First-principles data

Q: What does SevenNet-l3i5 (machine-learned potential) give for YScAg2Ge2 (P3m1)?
A: The wavenumber of the lowest-lying optical phonon at the Brillouin zone centre (negative if imaginary) is 73.53 1/cm.

Task: estimate the HSE06 hybrid DFT result for the lithium silver selenide LiAgSe (Cmme).
Answer: mean atomic volume 22 Å³/atom